Calculated properties

Nb₂InBaN₅ (space group P6₃/mmc) was studied in r²SCAN, where its net moment equals 0.00 μB per atom.

Within r2SCAN+rVV10, CrHfTiO7 (space group P-1) is found to have a net moment of 0.00 μB per atom.

Within r²SCAN, SrCu2O3 (space group Cmmm) is found to have a net moment of 0.00 μB per atom.

Within r²SCAN, calcium ferrite-type Al₂MgO₄ (space group Pnma) is found to have a net moment of 0.00 μB per atom.

Sn₃LaSi₃ (space group Cmc2₁) was studied in r²SCAN, where its net moment equals 0.00 μB per atom.

CoMn₃P₃ (space group Cmcm) was studied in r2SCAN+rVV10, where its net moment equals 0.00 μB per atom.

K2AgCuF6 (space group P21/c) was studied in r2SCAN+U+rVV10, where its net moment equals 0.00 μB per atom.

Ni₂Ba₂O₅ (space group R-3m) was studied in r2SCAN+U, where its net moment equals 0.00 μB per atom.